Computed values

An O interstitial (O_i) in K2VO2(PO4) [P2_1/m] was studied in r²SCAN, where its interstitial oxygen binding energy equals -0.86 eV, its volume change on inserting one O atom equals 35.0 Å³ and its change in total magnetic moment of the cell on adding one O atom equals 0.00 μ_B.
Within r²SCAN, an O interstitial defect (O_i) in C40 HfSn2 is found to have an interstitial oxygen binding energy of 2.38 eV, a volume change on inserting one O atom of 15.7 Å³ and a change in total magnetic moment of the cell on adding one O atom of 0.00 μ_B.